1. CrV₅ in Cmmm, orthorhombic: HSE12s (remark: doubtful: it relaxed to a cell whose proportions differ from the given one's by over 8%) average DOS within approximately ±0.4 eV of the Fermi level 0.794 states/eV per atom
2. TaV3C4 in Pm-3m: BEEF-vdW average DOS within approximately ±0.4 eV of the Fermi level 0.568 states/eV per atom, arithmetic mean of the Voigt and Reuss shear moduli 213.6 GPa, Hill Young's modulus E_H 518.9 GPa, highest Γ-point phonon frequency of the simulation cell 731.6 cm^-1, alloy formation enthalpy from the Fm3̄m parent compounds TaC and VC 42.79 meV per atom, Voigt-Reuss-Hill Poisson ratio ν_VRH 0.215
3. Pb3Si4Ge7 in R3m, on the lattice of Sn3Si4Ge7: DFT-PBEsol average DOS within approximately ±0.4 eV of the Fermi level 0.189 states/eV per atom
4. Cd₅NiO₆ in C2/m, monoclinic: DFT-PBEsol average DOS within approximately ±0.4 eV of the Fermi level 0.404 states/eV per atom, DOS spin polarization near E_F -26.12 %, arithmetic mean of the Voigt and Reuss shear moduli 48.66 GPa, Hill Young's modulus E_H 131.8 GPa, highest spin magnetic moment among all atomic sites 1.512 μ_B, Voigt-Reuss-Hill Poisson ratio ν_VRH 0.354
5. CdPt₂Y₂ in C2/m, monoclinic: optB86b-vdW average DOS within approximately ±0.4 eV of the Fermi level 0.622 states/eV per atom
6. ordered Y₃ZnAl₀.₅In₁.₅ in I4mm, tetragonal: AM05 average DOS within approximately ±0.4 eV of the Fermi level 0.633 states/eV per atom
7. ordered PdNiGe₀.₅Si₀.₅ in P4mm, tetragonal: DFT-HSE06 average DOS within approximately ±0.4 eV of the Fermi level 0.131 states/eV per atom, highest Γ-point phonon frequency of the simulation cell 410.4 cm^-1
8. In₂Pd in I4/mcm, tetragonal: rSCAN average DOS within approximately ±0.4 eV of the Fermi level 0.375 states/eV per atom
9. NiSe (nickel selenide) in Fm3̄m, cubic: DFT-HSE06 (remark: doubtful: a missing or small moment may come from starting with too little spin, or none) average DOS within approximately ±0.4 eV of the Fermi level 0.523 states/eV per atom, highest Γ-point phonon frequency of the simulation cell 210.1 cm^-1
10. Co₅V in Cmmm, orthorhombic: DFT-r2SCAN (remark: doubtful) average DOS within approximately ±0.4 eV of the Fermi level 0.861 states/eV per atom, DOS spin polarization near E_F -57.48 %, highest spin magnetic moment among all atomic sites 1.795 μ_B
11. Ge₂Ru₃Zn in P4/mmm, tetragonal: DFT-HSE06 average DOS within approximately ±0.4 eV of the Fermi level 0.386 states/eV per atom, highest Γ-point phonon frequency of the simulation cell 270.9 cm^-1
12. ZrAlB4 in Pmma, 2 + 2 superlattice: DFT-HSE06 average DOS within approximately ±0.4 eV of the Fermi level 0.131 states/eV per atom, arithmetic mean of the Voigt and Reuss shear moduli 163.9 GPa, Hill Young's modulus E_H 396.8 GPa, Voigt-Reuss-Hill Poisson ratio ν_VRH 0.210, polycrystalline P-wave velocity 9.657 km s⁻¹, transverse wave speed c_T in a polycrystalline solid 5.850 km s⁻¹
13. CMo₂ in P3̄m1, trigonal: DFT-r2SCAN average DOS within approximately ±0.4 eV of the Fermi level 0.511 states/eV per atom, highest Γ-point phonon frequency of the simulation cell 652.9 cm^-1
14. Hf4ZrS9Te in P3m1, -1.5% uniaxial strain along [11-20]: SCAN+rVV10 average DOS within approximately ±0.4 eV of the Fermi level 0.172 states/eV per atom
15. Sc6SbAs2Se3 in C2/m: BEEF-vdW average DOS within approximately ±0.4 eV of the Fermi level 0.493 states/eV per atom
16. Rh5Cd in P4/mmm: DFT-HSE06 average DOS within approximately ±0.4 eV of the Fermi level 0.818 states/eV per atom
17. CuRh₂RuZr₈ in I4/mmm, tetragonal: DFT (LDA) average DOS within approximately ±0.4 eV of the Fermi level 0.761 states/eV per atom
18. C₃HfTi₂ in P3̄m1, trigonal, at a pressure of 5 GPa: optPBE-vdW average DOS within approximately ±0.4 eV of the Fermi level 0.144 states/eV per atom
19. θ-manganese mononitride, biaxially strained by +2.4% in the (001) plane: SCAN average DOS within approximately ±0.4 eV of the Fermi level 0.296 states/eV per atom, highest spin magnetic moment among all atomic sites 3.660 μ_B [experimental value: unstrained MnN (θ, tetragonally distorted rocksalt, I4/mmm): ordered moment = 3.3 μB (for Mn, 298 K, neutron powder diffraction)]
20. Mn2B in I4/mcm: r2SCAN+rVV10 average DOS within approximately ±0.4 eV of the Fermi level 0.910 states/eV per atom
21. Fe3GaSi2 in P6/mmm, -0.8% biaxial strain in the (0001) plane: DFT (LDA) average DOS within approximately ±0.4 eV of the Fermi level 0.566 states/eV per atom, highest spin magnetic moment among all atomic sites 1.450 μ_B
22. Al₄CoNi in P4/mmm, tetragonal: r2SCAN+rVV10 average DOS within approximately ±0.4 eV of the Fermi level 0.531 states/eV per atom
23. As₃PdZr₂ in P4̄m2, tetragonal: DFT-r2SCAN average DOS within approximately ±0.4 eV of the Fermi level 0.402 states/eV per atom
24. CdInTi₁₀ in C2/m, monoclinic: optB88-vdW average DOS within approximately ±0.4 eV of the Fermi level 1.394 states/eV per atom